Calculated properties

Calculations on Ca₃Cu₂ (P-3m1) with WC yield an average DOS within approximately ±0.2 eV of the Fermi level of 0.887 states/eV per atom.